First-principles data

[DFT-PBEsol] Mn2CoPd6 in Fmmm: net magnetic moment μ = 1.20 μB/atom
[PBEsol+DMFT] NiCu4Si2S7 in No. 5, P = 6 GPa: largest paramagnetic-state d-shell local moment at long times = 0.695 μB, largest instantaneous d-shell magnetic moment = 1.064 μB, quasiparticle mass enhancement = 1.564
[PET-OMat-S (machine-learned potential)] CuLaSi in No. 129: ΔE_f = -0.56 eV atom⁻¹
[r2SCANh] Sn5SrTe6 in No. 12: calculated lowest direct bandgap = 0.903 eV
[MACE-MPA-0 (machine-learned potential)] NbHf2CrN4 in No. 12 (remark: without LO-TO splitting): top zone-centre optical mode = 482 1/cm
[PBEsol+DMFT] Sn2TiIn3O6 in No. 15: calculated E_gap = 0.00 eV
[WC] Pt2ZrSc3 in No. 123: D(E) averaged from about 0.2 eV below to about 0.2 eV above E_F = 0.868 states/eV per atom
[revTPSS] MgPtNiIn in F-43m, at 2 GPa: D(E) averaged from about 0.2 eV below to about 0.2 eV above E_F = 0.512 states/eV per atom, average Fermi velocity = 6.691 10⁵ m/s